First-principles data

Cs4HF3 [Pm-3m], point defect V_Cs× (next to 6 F), 32-atom cell, μi = μi(pure element) | r2SCAN | formation energy 3.68 eV
Zr2N2O [I4/mmm], neutral Zr interstitial, 25-atom cell, from the pure elements | r²SCAN+D3(BJ) | formation energy 1.72 eV
InGaSe3 (indium gallium selenide) [C2/m], point defect V_Se× (2-fold site), 30-atom cell, μi = μi(pure element) | rVV10 | formation energy 1.91 eV
TaMo15 [Pm-3m], neutral Mo vacancy (site 2 of 4), 32-atom cell, Ta-rich | r²SCAN+SOC | formation energy 3.30 eV
GaAl5N3As3 [P1], point defect V_Al× (next to 5 As), 24-atom cell, μi = μi(pure element) | SCAN+rVV10 (remark: doubtful: it includes the strain energy of another functional's geometry) | formation energy 0.61 eV
In4Ga3AlAs8 (indium gallium aluminum arsenide) [Pm], point defect V_In× (site 1 of 4), 32-atom cell, μi = μi(pure element) | PET-OMat-S (machine-learned potential) | formation energy 2.86 eV
Pd9Cu2Bi intermetallic [P4/mmm], point defect Bi_Cu×, 24-atom cell, μi = μi(pure element) | r2SCAN | formation energy -0.50 eV
TaRhNi4 [F-43m], neutral Rh-on-Ni antisite, 24-atom cell, from the pure elements | PBEsol | formation energy 0.52 eV
Sn3GeSSe7 [P3m1], point defect V_Sn× (site 1 of 3), 48-atom cell, μi = μi(pure element) | rVV10 | formation energy 2.02 eV
Y3CuAl3Ge2 [P31m], neutral Y vacancy, 27-atom cell, from the pure elements | LDA (remark: doubtful: it includes the strain energy of another functional's geometry) | formation energy 3.45 eV
MgInCl3 (magnesium indium chloride) [Pm-3m], point defect Mg_In×, 40-atom cell, μi = μi(pure element) | LDA (remark: doubtful: it includes the strain energy of another functional's geometry) | formation energy 0.69 eV
Ga2Si2O7 [C2/m], point defect Si_Ga×, 33-atom cell, μi = μi(pure element) | rev-vdW-DF2 (remark: doubtful: it includes the strain energy of another functional's geometry) | formation energy -0.15 eV
IrAg2Zn5 intermetallic [C2/m], point defect Zn_Ag×, 32-atom cell, μi = μi(pure element) | MACE-MPA-0 (machine-learned potential) | formation energy 0.02 eV
C14 Laves phase Na2Ba [P63/mmc], point defect N_i×, 36-atom simulation cell, Ba-rich chemical potentials | HSE06 (remark: doubtful: it includes the strain energy of another functional's geometry) | formation energy 0.00 eV
Ba2Mg4Sn3Ge [P-4m2], neutral Sn vacancy (5-fold site), 30-atom cell, from the pure elements | SOGGA (remark: doubtful: it includes the strain energy of another functional's geometry) | formation energy 1.88 eV
ceria (CeO2) [Fm-3m], point defect Ce_i×, 24-atom simulation cell, O-rich chemical potentials | SevenNet-l3i5 (machine-learned potential) | formation energy 10.81 eV
MgPt5Ag2 intermetallic [C2/m], point defect V_Mg×, 32-atom cell, μi = μi(pure element) | SevenNet-0 (machine-learned potential) | formation energy 3.33 eV
Ti2InN (titanium indium nitride) [R3m], point defect V_In×, 28-atom cell, μi = μi(pure element) | r²SCAN+SOC | formation energy 1.84 eV
LiSrP (lithium strontium phosphide) [P63/mmc], point defect P_i×, 24-atom cell, μi = μi(pure element) | HSE06 (remark: doubtful: it includes the strain energy of another functional's geometry) | formation energy 1.78 eV
Si4C3Sn [R3m], neutral Si vacancy (next to 4 C), 32-atom cell, from the pure elements | PET-MAD-S 1.6 (machine-learned potential) | formation energy 5.86 eV
Ti2FeIr2PdAl2 [P-4m2], point defect Fe_Al×, 32-atom cell, μi = μi(pure element) | MACE-MPA-0 (machine-learned potential) | formation energy 1.73 eV
PuO2 (plutonium dioxide) [Fm-3m], point defect H_i×, 24-atom simulation cell, O-rich chemical potentials | r2SCAN (remark: doubtful: it includes the strain energy of another functional's geometry) | formation energy -0.41 eV
BaNi2SnSb (barium nickel tin antimonide) [P4/nmm], point defect V_Ba×, 30-atom cell, μi = μi(pure element) | GAM (remark: doubtful: it includes the strain energy of another functional's geometry) | formation energy 2.10 eV
Ti9NbZn2 intermetallic [P4/mmm], point defect V_Ti× (site 1 of 4), 24-atom cell, μi = μi(pure element) | PBEsol | formation energy 2.25 eV
In2GaPSb2 [P3m1], point defect V_Sb× (next to 3 Ga and 1 In), 24-atom cell, μi = μi(pure element) | LDA (remark: doubtful: it includes the strain energy of another functional's geometry) | formation energy 2.94 eV
HfGe2Si3N8 [C2/m], point defect Ge_Si× (4-fold site), 56-atom cell, μi = μi(pure element) | r2SCAN | formation energy 1.96 eV
Pt4Pd3Al [I4/mmm], neutral Al-on-Pd antisite (next to 4 Pd and 8 Pt), 32-atom cell, from the pure elements | PBEsol | formation energy -2.30 eV
Ir7Zn intermetallic [Fm-3m], point defect V_Ir× (next to 12 Ir), 32-atom simulation cell, Zn-rich chemical potentials | PBEsol (remark: doubtful) | formation energy 2.96 eV
In5AlP4Sb2 [Pmm2], point defect Sb_In× (next to 2 P and 2 Sb), 24-atom cell, μi = μi(pure element) | HSE06 (remark: doubtful: it includes the strain energy of another functional's geometry) | formation energy 1.83 eV
VWRu6 intermetallic [P-6m2], point defect W_Ru× (site 2 of 2), 24-atom cell, μi = μi(pure element) | PET-MAD-S 1.6 (machine-learned potential) | formation energy 0.36 eV
Ca2RhPdSn4 [Amm2], neutral Ca-on-Rh antisite, 32-atom cell, from the pure elements | MS-PBEl (remark: doubtful: it includes the strain energy of another functional's geometry) | formation energy 2.64 eV
ordered Sn0.5Ge2.5N4 [I-4], point defect Sn_Ge× (site 2 of 2), 28-atom cell, μi = μi(pure element) | r2SCAN | formation energy 0.51 eV